Calculated properties

r2SCAN molecular dynamics run on reconstructed amorphous SiO2 with F, one impact of a neutral 25 eV Xe atom, θ = 0°, impact point 0.1 Å from the uppermost Si atom, impact parameter 0.89 Å to an F at +0.8 Å and 0.10 Å to an Si at −0.4 Å relative to the top, Ts = 0 K, at the instant of maximum projectile force (remark: one trajectory, not a mean; a learned potential made the glass) finished: force on the projectile = 17.0 eV/Å, distance from the projectile to the nearest Si atom = 2.03 Å, depth of the projectile (below the host's highest atom, negative above it) = -1.16 Å
PBEsol at r2SCAN's lattice run on 4H-SiC in P63mc, Sc on Si's site next to interstitial F, 4H polytype, charge 0, C1 symmetry, local vibrational mode: the only one, mainly a stretch of C-F finished: harmonic wavenumber = 1009 cm-1
HSE run on interstitial C near the interface of SiO2 on 4H-SiC(11-20), 6.3 Å into the 4H-SiC from interface 2, bonded to 1 C + 2 Si at charge +2, bonded to 1 C + 3 Si at charge -2 (remark: one site in one model; this method missed its lab check; includes rebonding) finished: vertical level above valence band of 4H-SiC (charge 0 to -1) = 3.11 eV, relaxation energy after the vertical transition (charge 0 to -1) = 0.76 eV, vertical level above valence band of 4H-SiC (charge -1 to 0) = 1.34 eV, relaxation energy after the vertical transition (charge -1 to 0) = 1.01 eV, mass-weighted displacement ΔQ between the charge states (0/-1) = 11.7 amu^½ Å
r²SCAN run on wurtzite gallium nitride in P63mc, defect pair of indium incorporated on the gallium sublattice and fluorine incorporated on the nitrogen sublattice, in the q = 0 charge state finished: Bader charge of Ga (one atom 3.3 Å from the defect's centre) = 1.62 e, Bader charge of N (one atom 3.3 Å from the defect's centre) = -1.61 e, Bader charge of N (mean over 2 atoms 3.4 Å from the defect's centre) = -1.60 e, Bader charge of N (one atom 3.5 Å from the defect's centre) = -1.60 e, Bader charge of Ga (mean over 3 atoms 3.9 Å from the defect's centre) = 1.62 e